compound, system, theory, remark, result
bare Ru(0001), "C atom (in C7H9; bonded to 3 H and C) of the adsorbed product of the step Ru(EtCp)2 → Ru(EtCp)* + EtCp*, coverage 0.99 per nm²", r²SCAN+rVV10, the product may have lower forms, shortest bond length C-H 1.09 Å; longest bond length C-H 1.10 Å; bond length C-C 1.52 Å; height above the adsorbate-free surface's top heavy atom 3.3 Å
silicon (100) surface in the 2×1 reconstruction with one chlorine atom bonded to each dimer atom, "C atom (in C6H18AlN3; bonded to 3 H and N; C-N 1.44 Å; one of 4 alike) of reacted Al(NMe2)3 (turned into C6H18AlClN3 (with Cl from the slab, on Si)), areal coverage of 0.85 per square nanometer", r²SCAN+rVV10, other products may be lower, shortest bond length C-H 1.09 Å; longest bond length C-H 1.11 Å; height above the adsorbate-free surface's top heavy atom 2.8 Å